Computed values

Within r2SCAN, an O atom (bonded to 1 Ga and 2 Zn; to 1 Ga and 3 Zn without the defect; 3.91 Å from the defect) at interstitial H (charge +1; as a hydroxyl; nearest metals Ga at 2.4 Å, In at 2.6 Å, In at 2.6 Å, Zn at 2.7 Å and Zn at 2.9 Å) in amorphous phase of In-Ga-Zn-O with 1:3:6 cation stoichiometry (remark: such values missed their lab check; a learned potential made the glass) is found to have a ¹⁷O quadrupole coupling constant (C_Q) of 4.97 MHz and an EFG asymmetry parameter η of 0.41.
Within r2SCAN, a Ga atom (bonded to 4 O; 2.76 Å from the defect) at interstitial H (charge -1; as H on metal; nearest metals Zn at 1.6 Å, Zn at 2.0 Å, In at 2.7 Å, Ga at 2.8 Å and Zn at 3.1 Å) in amorphous InGaZnO4 quenched at 270 K/ps (remark: such values missed their lab check; a learned potential made the glass; usually not the lowest form at this charge; includes a lasting rearrangement of the glass) is found to have a NQCC C_Q for Ga-71 of -16.3 MHz and an EFG asymmetry parameter η of 0.84.
Within HSE06-D3(BJ)//r2SCAN+rVV10, the etch step (*O)2SiF(OH) + HF(g) → (*O)SiF2(OH) + *OH (HF breaking the Si-O back bond) on amorphous SiO2 with 4.1 OH per nm² (at a site where one Si atom starts bonded to F at 1.59, O at 1.59, O at 1.61, O at 1.63 Å, 1.45 nm² cell) (remark: r2SCAN+rVV10 missed its lab check on barriers; a higher saddle may lie on the way; one patch of a glass that a learned potential made; one site of one small amorphous model; the reference surface relaxed to a lower form; the surface is metastable, as it has a lower form) is found to have an activation energy Ea, referenced to the adsorbed state of 1.19 eV, an apparent activation barrier relative to the separated reactants of 0.53 eV and a reverse barrier of 0.81 eV.
Within RPBE//r2SCAN+rVV10, C6H6 adsorbed on bare Mo(110) (1.12 nm² cell) (remark: not checked against measurements) is found to have an adsorption energy for molecular (undissociated) adsorption, negative if favorable of -0.93 eV.
Within optB86b-vdW on r2SCAN geometries, Pt solute in tetragonal tungsten disilicide (I4/mmm) (chemical potentials bounded by the elemental phases or spontaneous vacancy formation, competing compounds not considered) (remark: the same calculation in r2SCAN missed its lab check; may not be converged with the cell's size; this route is in doubt) is found to have a W-rich equilibrium activation enthalpy of diffusion via V_W, with its most stable site as the zero of energy of 9.36 eV, an equilibrium activation energy for diffusion by the Si vacancy mechanism, relative to its most stable site (W-rich limit) of 2.08 eV, an equilibrium activation energy for diffusion by the W vacancy mechanism, relative to its most stable site (Si-rich limit) of 7.89 eV and a Si-rich equilibrium activation enthalpy of diffusion via V_Si, with its most stable site as the zero of energy of 3.37 eV.
Within ωB97M-V//ωB97X-D3(BJ), the gas-phase dissociation HfCp(NMe2) → Hf(NMe2) + Cp (remark: not checked against measurements; spin-contaminated) is found to have a BDE(0 K) of 4.18 eV.
Within r2SCAN with HSE06 band edges, W on Pb's site in Pb2ZrTiO6 (R3m) (on the 3a site with 9 O neighbours at a mean 2.77 Å) (remark: spin-orbit coupling matters here, and is left out; less sure for a partly filled d or f shell; the carriers may be the host's own; a charge may not be stable; the host's gap is unsure) is found to have a (2-/4-) charge transition level above the VBM of 3.36 eV and a (2-/4-) charge transition level below the CBM of 0.52 eV.
the reaction of SiCl(CH3)3 with HCl to form SiCl2(CH3)2 and CH4 in the gas phase was studied in CCSD(T)//ωB97X-D3(BJ) (remark: the same calculation in ωB97M-V missed its lab check on activation energies), where its enthalpy of activation at 298 K (singlet pathway, from separated reactants) equals 162.9 kJ/mol.
Trimethylamine adsorbed on bare Cu(111) (0.88 nm² cell, gas at 10 Pa) was studied in transition-state theory on rev-vdW-DF2//r2SCAN+rVV10 (remark: this method missed its lab check on desorption), where its common logarithm of the fraction of sites occupied by the intact molecule at equilibrium at 250 °C, disregarding reactions equals -5.4.
Within r2SCAN with HSE06 band edges, the W interstitial (W_i) in fluorite calcium fluoride (remark: a lower state may be missing; the guest may have taken a host atom's site; a further charge may be stable; the carriers may be the host's own; a charge may not be stable) is found to have a highest stable charge state of 5 e.
Within r2SCAN on r2SCAN+rVV10 geometries, an O atom (in C2H4O2; bonded to H and C) of reacted acetic acid (inserted into a surface Si-Si bond) on Si(100)-(2×1), with one NH2 and one H on each dimer, and every NH2 on the same side of the row (coverage 0.85 per nm²) (remark: other products may be lower) is found to have a ground-state Bader charge of O of -1.19 e, a Bader charge of O with the core hole (hole charge included) of -0.80 e and an adsorbate's uptake of Bader electrons in response to core ionisation (overstates the charge transfer) of 0.25.
Within RPBE, Ni2TaAl (Fm-3m) (remark: not checked against measurements; the lattice has imaginary phonons at 295 K in one or more functionals) is found to have a ρ₀ × λ, isotropic constant electron mean free path of 12.3 ×10⁻¹⁶ Ω m².
The etch step HBr(g) → Br (on 1 Zn) + H (on 1 S) (HBr splitting its H-Br bond, starting over Zn and S) on bare zinc-blende ZnS(110) (surface area of 1.22 nm² per cell) was studied in rev-vdW-DF2//r2SCAN+rVV10 (remark: not checked against measurements), where its initial-state adsorption energy E_ads (negative values indicate binding) equals -0.35 eV and its energy of reaction, separated reactants to product equals -0.59 eV.
Within PBE0-D3(BJ)//ωB97X-D3(BJ), the gas-phase dissociative electron attachment e⁻ + LaCl2(OMe) → LaCl2 + OCH3⁻ (remark: not checked against measurements) is found to have a thermochemical threshold at 0 K of 3.40 eV.
A C atom (in C6H18N3Zr; bonded to 3 H and N; one of 6 alike) of reacted Zr(NMe2)4 (split into C6H18N3Zr (on Hf and O) and C2H7N (with H from the slab, with no bond to the surface)) on hydroxylated monoclinic HfO2(-111), with 2.3 terminal OH and 2.3 bridging OH per nm² (coverage 0.76 per nm²) was studied in r2SCAN ΔSCF on r2SCAN+rVV10 geometries (remark: not checked against measurements; other products may be lower), where its core-level shift (CLS) of C 1s relative to C with 3 H and one N as bonded neighbours in the isolated Zr(NMe2)4 molecule equals -0.09 eV, its C 1s initial-state CLS (vs. C bonded to 3 H and N in gas-phase TDMAZr) equals 0.74 eV and its final-state (screening) part of the C 1s shift (relative to C bonded to 3 H and N in gaseous Zr(NMe2)4) equals -0.83 eV.
Within ωB97M-V/SMD//B3LYP-D4 with no outer waters, the formation of dissolved [Ni(C4H4O5)(H2O)5] from [Ni(H2O)6]²⁺ and C4H4O5²⁻ in water with release of H2O (ligand, in any protonation state: L-malate) (remark: this method missed its lab check; the method's mean absolute error on like measurements is 8.1 log units) is found to have a lg K for complex formation at 25 °C of 12.2 and a standard Gibbs energy of reaction (ΔrG°) at 25 °C of -69.6 kJ/mol.